Simulation summary

formula; space group; functional; shear modulus μ [GPa]; modulus of elasticity [GPa]; Poisson coefficient; crystallographic density Dx [g/cm³]; bulk modulus [GPa]; universal anisotropy factor AU
Ba2NiZn; R3m; r²SCAN+rVV10; 6.2; 16.7; 0.34; 4.78; 16.3; 2.9